Calculated properties

We ran DFT (r2SCAN) on S_O in rutile tin(IV) oxide (P4₂/mnm) (charge 0) and found that its Bader charge of Sn (mean over 3 atoms 2.3 Å from the defect's centre) is 2.45 e, its Bader charge of O (mean over 5 atoms 2.8 Å from the defect's centre) is -1.28 e, its Bader charge of O (mean over 3 atoms 3.1 Å from the defect's centre) is -1.29 e, its Bader charge of O (mean over 2 atoms 3.2 Å from the defect's centre) is -1.29 e, its Bader charge of O (mean over 2 atoms 3.3 Å from the defect's centre) is -1.29 e and its Bader charge of O (one atom 4.2 Å from the defect's centre) is -1.28 e.